DFT results

Hf3O(10-10) slab in #167 / r2SCAN / vacuum work function 3.2 eV
NbHf4N4(310) slab in #87 / r2SCAN / vacuum work function 2.7 eV